Calculated properties

Compound & Space group & System & Method & Result \\
\hline
Ba2PdO3 & Immm & (001) surface, 6.6 Å film & MACE-MPA-0 (machine-learned potential) & E_surf 0.50 J/m2 \\
GaAl6As6Sb & Cm & neutral Al antisite on the As site (site 2 of 6), 42-atom cell & sX-LDA & total magnetic moment per cell 2 μB; maximum site-projected spin moment 0.229 μB \\